First-principles data

GaIn2Sb3 [P21, #4], Cd_{Ga} defect, site fraction 1/4
functional: HSE06
remark: doubtful: it includes the strain energy of another functional's geometry
substitutional energy: 0.74 eV

TaHfS3Se, Nb_{Ta} defect in a sheet, site fraction 1/6
functional: BEEF-vdW
remark: doubtful: it includes the strain energy of another functional's geometry
substitutional energy: -0.18 eV

WO3 [P212121, #19], Mo_{W} defect, site fraction 1/8
functional: PET-OMAD-S (machine-learned potential)
substitutional energy: 0.87 eV

V2Ti2ZrN5(110) surface [I4/mmm, #139], thickness t = 4.2 Å
functional: r2SCAN
γ_surf: 1.29 J/m²

Hg2Zn3Te5 [Cm]
functional: r2SCAN
calculated largest eigenvalue gap in the neighborhood of the Fermi level: 0.528 eV
calculated HOMO-LUMO gap: 0.528 eV

δ′-Ti2N [I41/amd]
functional: PBEsol+DMFT
maximum PM-phase persistent d-shell moment: 0.077 μ_B
largest instantaneous d-electron local moment: 1.558 μ_B
effective mass enhancement: 1.200

AlCr3Hf2 [R-3m, #166], Al_{Hf}⁰ defect, pure-element reservoirs, 24-atom supercell
functional: HSE06
remark: doubtful: it includes the strain energy of another functional's geometry
defect formation energy: 0.10 eV

Mn6CaAs4 [P-6m2, #187]
functional: PBEsol
remark: not the ground state
near-Fermi-level density of states (DOS, window half-width ≈ 0.4 eV): 0.794 states/eV per atom
near-E_F spin polarization: -24.22 %
maximum atom-resolved spin moment: 2.287 μ_B

Ni2Ti6N(100) surface [C2/m, #12], thickness t = 15.1 Å
functional: SevenNet-0 (machine-learned potential)
γ_surf: 1.78 J/m²

Pt5Ni4, (001) film, about 8 Å thick ({210} on the underlying cubic axes), with Cu for the outermost Ni
functional: r2SCAN
near-Fermi-level density of states (DOS, window half-width ≈ 0.2 eV): 0.985 states/eV per atom
near-E_F spin polarization: -41.72 %
maximum atom-resolved spin moment: 0.881 μ_B

Ca6TaO8 [I4/mmm], F substituting for O (6-fold site), 1 in 16
functional: LDA
remark: doubtful: it includes the strain energy of another functional's geometry
substitutional energy: 1.55 eV

RuNiCo6Rh4 [P-1, #2]
functional: SevenNet-l3i5 (machine-learned potential)
formation energy per atom: 0.04 eV/atom

Ba4Ta2O9 [P63/m], Ge substituting for Ta, 1 in 4
functional: HSE06
calculated largest eigenvalue gap in the neighborhood of the Fermi level: 4.257 eV
calculated HOMO-LUMO gap: 0.530 eV
net spin magnetization integrated over the cell: 1 μ_B
maximum atom-resolved spin moment: 0.242 μ_B

Li2CsH6N3 [Cmcm, #63], P_{N} defect (5-fold site), site fraction 1/12
functional: r2SCAN
lattice constant a: 8.942 angstrom
unit-cell edge length b: 11.32 angstrom
unit-cell edge length c: 5.429 angstrom
⟨d_NN⟩ (dopant site, 2-fold coordination): 1.413 angstrom
ΔV_atom/V_atom: 5.836 %

CaMg4Sn3 [P4/mmm], Cd substituting for Mg, 12.5% Cd
functional: LDA
near-Fermi-level density of states (DOS, window half-width ≈ 0.4 eV): 0.267 states/eV per atom

MoNbSe4 [C2/m, #12], 2D sheet, 1-layer slab
functional: r2SCAN+D3(BJ)
electron work function: 5.64 eV